| formula | symmetry | case | functional | remark | result |
|---|---|---|---|---|---|
| amorphous In-Ga oxide (In:Ga = 1:1) | - | O atom (bonded to 1 In and 2 Ga; 2.53 Å from the defect) at interstitial H (charge +1; as a hydroxyl; nearest metals In at 2.7 Å, In at 2.7 Å, In at 2.8 Å, Ga at 3.0 Å and Ga at 3.4 Å) | LAK on r2SCAN geometries | such values missed their lab check; a learned potential made the glass | electric quadrupole coupling constant C_Q of the O-17 nucleus 5.43 MHz |
| γ-InSe (R3m) with P on 6.25% of the Se sites (1.1×10²¹ cm⁻³) | - | bulk layered crystal, periodic array of neutral dopants, site beside 3 In (in its layer's lower half, along z), at the undoped r2SCAN+rVV10 lattice, site symmetry 3m, no spin-orbit coupling | TASK on r2SCAN+rVV10 geometries | the same calculation in HSE06 missed its lab check; another form is close in energy, and other methods may prefer it | rigid-band c-axis hole optical mass of the dopant-free host at the same carrier concentration 0.356 m0; optical (conductivity) effective mass of holes normal to the c axis (undoped host, RBA, same carrier density) 1.32 m0 |
| gas-phase protolysis SiH(N(CH3)2)3 + HCl → SiCl(N(CH3)2)3 + H2 | - | - | ωB97M-V//ωB97X-D3(BJ) | this method missed its lab check on activation energies | enthalpy of the singlet transition state relative to the separated reactants at 298 K 107.8 kJ mol⁻¹ |
| amorphous Al2O3 on amorphous InGaZn4O7 | - | In atom (bonded to 5 O at 2.07 to 2.25 Å; bonded to the added O; 0.6 Å into the amorphous InGaZn4O7 from the interface) at interstitial O (charge -2; 2.2 Å into the amorphous InGaZn4O7 from the interface) in a stack | PBEsol ΔSCF on HSE06 geometries | atoms' shifts narrowly missed their lab check; one small model of the interface; includes a wider rearrangement of the stack | In 3d binding energy shift relative to the average inside the defect-free amorphous InGaZn4O7 -0.36 eV; initial-state part of ΔE_B(In 3d) w.r.t. the mean E_B of interior sites in amorphous InGaZn4O7 with the defect absent -0.52 eV; total minus initial-state In 3d BE shift, both measured from the mean line inside the amorphous InGaZn4O7 with the defect absent 0.16 eV |
| a-GaZnO (Ga:Zn = 2:1) | - | O atom (bonded to 2 Ga and 1 Zn; 2.94 Å from the defect) at interstitial H (charge -1; as a hydroxyl; nearest metals Ga at 2.4 Å, Zn at 2.5 Å, Ga at 2.7 Å, Zn at 2.8 Å and Ga at 2.9 Å) | r2SCAN | not checked against measurements; a learned potential made the glass; metals trap two of the electrons; includes a lasting rearrangement of the glass; without the cell's charged background, about 0.2 eV higher per unit of positive charge; with the core hole its sign may differ | ΔE_B(O 1s, initial state) with respect to the pristine-film O average -0.35 eV; O 1s binding energy shift without final-state effects, relative to the same atom in the absence of the defect -0.11 eV |
| wurtzite AlN | - | W_Al, charge -1, spin 2, about Cs symmetry, nucleus: N with 3 Al at 1.84 to 1.85 Å and 1 W at 2.03 Å, 2.03 Å from the atom with the most spin | r2SCAN on HSE06 geometries | sensitive to the k-mesh; in a test radical the isotropic part was over 25% off the all-electron value | isotropic hyperfine parameter A_iso of ¹⁴N 2.50 MHz; ¹⁴N anisotropic hyperfine constant b (A∥ = a + 2b) -1.15 MHz |
| reaction Ir(MeCp)(cod)* → Ir(cod)* + (MeCp)* on Ir(211) precovered with 1.1 (MeCp) per nm² | - | 1.82 nm² cell, cod: 1,5-cyclooctadiene | harmonic transition-state theory on r2SCAN+rVV10//rev-vdW-DF2 | the same calculation in rev-vdW-DF2 missed its lab check on clean surfaces' barriers; may be too fast, as any rise to the separated fragments isn't counted | log10(reaction probability per collision from the gas) at 300 °C, site blocking by the layer ignored 0.0 |
| bixbyite In2O3 | Ia-3 | As_O, q = +3, off-site relaxation to a geometry resembling As_i + neighboring vacancy | r2SCAN | - | closest As···O contact distance among O atoms adjacent to As or to its site before relaxation 1.83 angstrom; stretching constant k(As–O) for the nearest O among atoms neighboring As or its starting site 14.6 eV/Å²; arsenic–oxygen separation (2nd closest O atom neighbouring As or its initial position) 1.84 angstrom; spring constant for stretching between arsenic and the 2nd closest oxygen atom adjacent to it or to its initial position 13.7 eV/Å²; closest As···In contact distance among In atoms adjacent to As or to its site before relaxation 2.55 angstrom; stretching constant k(As–In) for the nearest In among atoms neighboring As or its starting site 8.6 eV/Å² |
| wurtzite GaN with Mg on 25% of the cation sites and W on 8.33% of the cation sites | - | stress-free, one quasi-random Ga32Mg12W4N48 cell, uniform polarization reversal through the layered hexagonal structure | r2SCAN | not checked against measurements | switching barrier E_b 268.0 meV per formula unit; reaction energy of polarization switching, E_final − E_initial, without dopant rearrangement 18.0 meV per formula unit; P_s along c (ΔP/2) 126.4 μC/cm2 |
| bare rutile TiO2(110) | - | reaction AlMe3 → AlMe2* + Me* (dissociative adsorption), 1.15 nm² cell | ωB97M-V//r2SCAN+rVV10 | not checked against measurements; other bonds change too; sensitive to the slab's thickness | E_rxn (product vs. separated reactants) -2.19 eV |
| O-substituted monolayer MoS2 (2.9 O per nm² on S sites) | - | recoil ejection of MoO from the surface, MoO (bridging ligands included) given a 19.29 eV kick normal to and out of the surface, 4 Mo-S, 1 Mo-O and 2 O-Mo bonds to the surface, Mo lying 1.66 Å below the top atom, 1.40 nm² lateral cell, 0 K, one MD run, desorbing fragment = kicked atoms with retained ligands, minus any that broke loose | r2SCAN molecular dynamics | - | sphere-projected magnetic moment of the leaving fragment at 95.3 fs 1.63 Bohr magnetons; sphere-projected magnetic moment of the leaving fragment at 118.99 fs 1.28 Bohr magnetons; sphere-projected magnetic moment of the leaving fragment at 144.76 fs 1.36 Bohr magnetons; sphere-projected magnetic moment of the leaving fragment at 183.36 fs 1.20 Bohr magnetons; sphere-projected magnetic moment of the leaving fragment at 220.67 fs 1.35 Bohr magnetons |
| Ge on Ga's site with added H near the interface of Si3N4 on the polar faces of GaN | - | 3.2 Å deep in GaN, interface 1, Ga-face (0001) GaN/Si3N4 | HSE06 | one site in one model; not checked against measurements | binding energy (positive if bound) relative to interstitial H 4.9 Å into the GaN, Fermi level at the CBM of GaN 0.80 eV |
| gas-phase protolysis Rh(acac)(cod) + HN(CH3)2 → Rh(N(CH3)2)(cod) + Hacac | - | Hacac: acetylacetone (enol), acac: acetylacetonate, cod: 1,5-cyclooctadiene | ωB97X-D3(BJ) | - | distance between the newly bonded Rh and N atoms in the first product 1.93 angstrom; Mayer bond order of the new Rh-N bond in the first product 0.72; Hirshfeld charge of Rh in the first product 0.35 e; length of the newly formed H–O bond in the second product 1.01 angstrom; H-O Mayer BO (bond formed, product 2) 0.86 |
| ordered AlSb0.5As0.5 | P-4m2 | Rh_Al, atomically ordered alloy | DD-RSH-CAM | - | nearest-neighbour Rh–As distance, charge state +1 2.40 angstrom; off-center distance of the Rh dopant, charge state +1 0.25 angstrom; nearest-neighbour Rh–As distance, charge state 0 2.40 angstrom; off-center distance of the Rh dopant, charge state 0 0.36 angstrom; nearest-neighbour Rh–As distance, charge state -1 2.46 angstrom; off-center distance of the Rh dopant, charge state -1 0.26 angstrom |
| amorphous Ga-Zn oxide (Ga:Zn = 5:1) | - | Ga atom (neighbours O at 1.81, 1.83, 1.90 and 1.98 Å; nearest metal Ga at 3.16 Å; 3.32 Å from the defect) at an O vacancy (charge +2; the missing O was bonded to 3 Ga; nearest metals Ga at 1.8 Å, Ga at 2.4 Å, Ga at 2.6 Å, Ga at 2.9 Å and Ga at 3.3 Å) | HSE06 on r2SCAN geometries | such values missed their lab check; a learned potential made the glass; includes a lasting rearrangement of the glass | ⁷¹Ga QCC (C_Q) 19.8 MHz; asymmetry parameter of the nuclear quadrupole interaction 0.83 |
| interfacial Ta at coincident Ru(0001)/TaN(0001) (WC type, N-terminated) | - | areal solute density 1/1.01 nm⁻², commensurate 16:13 surface cells, θ = 13.9°, ε(TaN) = 2.2%, 2.2% | r2SCAN | this method missed its lab check; an idealized interface, with no sites tried inside the TaN; the fracture surfaces are metastable | Rice-Wang change in work of separation per solute atom, solute on the Ru fracture surface (negative if embrittling) 1.29 eV; work of separation with solute minus that without, per area (solute on the Ru side of the fracture) 0.20 J m-2 |